With r2SCAN meta-GGA, we obtain for CdGeAsP (P1, no. 1) (remark: doubtful: it includes the strain energy of another functional's geometry) an energy of mixing from CdGeP2 and CdGeAs2 in the Cm structure of 4.661 meV/atom.